First-principles data

When the (011) surface of Ti4ON (space group P2/m, No. 10) is calculated with DFT-r2SCAN, the electron work function is 3.06 eV.